Calculated properties

AlB2N3 (P63/m); vdW-DF3-opt2; electron effective mass 0.40 m_e
InSnCrCl6 (P3, No. 143); HSE06 hybrid DFT; electron effective mass 1.52 m_e
C16H22Br6F2P2Sn (P-1, No. 2); rVV10; electron effective mass 1.45 m_e
Rb4In4As3P (P1, No. 1), fixed K4In4As3P cell; r²SCAN+SOC (remark: doubtful); electron effective mass 0.36 m_e
RbScTe2 (P63/mmc, No. 194); DFT (PBEsol); electron effective mass 0.59 m_e
ordered AlSe0.5S0.5 (P2/m, No. 10); DFT-LDA; electron effective mass 0.87 m_e
Cd3BeSSe3 (P3m1, No. 156); r2SCAN meta-GGA; electron effective mass 0.14 m_e
TlLaIn2Cl6 (R3); HSE06 hybrid DFT; electron effective mass 1.10 m_e